Simulation summary

Within PBEsol in Quantum ESPRESSO on r2SCAN+rVV10 geometries, a shorted capacitor of wurtzite Al0.67Sc0.33N (0001) between N-ended HfN(111) electrodes (8 cation planes thick, ordered alloy with zigzag chains of the rarer cation, rock-salt HfN strained to fit the film, abrupt single-domain model) (remark: the same calculation in HSE06 missed its lab check; an electrode reconstructed) is found to have an electron injection barrier at the electrode from which the polarization points away of 1.65 eV, an EC − EF at the interface that the polarisation points towards of 0.92 eV, a hole Schottky barrier height with polarization pointing away from the interface of 1.00 eV and a Φp (P pointing toward the interface) of 1.73 eV. Within PBEsol on r2SCAN+rVV10 geometries, a short-circuited metal-ferroelectric-metal capacitor of P4mm PbTiO3(001) with IrO2-terminated SrIrO3(001) as the metal (17 cation-containing layers, PbO facing the electrodes, cubic SrIrO3 perovskite strained into registry with the film, atomically abrupt, monodomain) (remark: the same calculation in HSE06 missed its lab check; a band edge is near the Fermi level in r2SCAN+rVV10, so carriers may spill into the film) is found to have an electron injection barrier at the electrode from which the polarization points away of 0.90 eV, an EC − EF at the interface that the polarisation points towards of -0.07 eV, a hole Schottky barrier height with polarization pointing away from the interface of 0.75 eV and a Φp (P pointing toward the interface) of 1.73 eV.